DFT results

AlBAs2 (space group #12) / rev-vdW-DF2 / energy of formation 0.13 eV per atom
In2Al2N3P (space group Pmm2) / DFT-PBE (remark: doubtful: it includes the strain energy of another functional's geometry) / energy of formation -0.39 eV per atom
Ba2SnPbO6 (space group #123) / DFT-PBEsol / energy of formation -1.98 eV per atom
ordered In0.75Ga0.25N (space group #8), Cm atomic arrangement with 46% mixed pairs / SevenNet-0 (machine-learned potential) / energy of formation -0.06 eV per atom
TbCo8Si3 (space group C2/c) / DFT-PBE / energy of formation -0.43 eV per atom
Pb3NiTa2O9 (space group Cm) / PBE+U / energy of formation -2.35 eV per atom
MgTiO3 (space group #12) / DFT-PBEsol / energy of formation -2.98 eV per atom [observed: MgTiO3 (R-3): formation enthalpy = -1571.8 kJ/mol (298 K)]
GaHfN2F (space group #187) / PET-MAD-S 1.6 (machine-learned potential) / energy of formation -1.39 eV per atom